According to r2SCAN meta-GGA, substitutional Na on the Dy site in bixbyite Dy₂O₃ (at the 8a Wyckoff position with 6 O nearest neighbours, average distance 2.28 Å) has a nearest-neighbor Na-O distance (charge state -1) of 2.37 Å and a displacement of Na from the lattice site in charge state -1 of 0.10 Å.

According to DD-RSH-CAM, substitutional Na on the Nb site in B-Nb₂O₅ (remark: this charge state isn't settled) has a nearest-neighbor Na-O distance (charge state +4) of 2.14 Å, a displacement of Na from the lattice site in charge state +4 of 0.11 Å, a nearest-neighbor Na-O distance (charge state +1) of 2.18 Å, a displacement of Na from the lattice site in charge state +1 of 0.31 Å, a nearest-neighbor Na-O distance (charge state 0) of 2.19 Å and a displacement of Na from the lattice site in charge state 0 of 0.18 Å.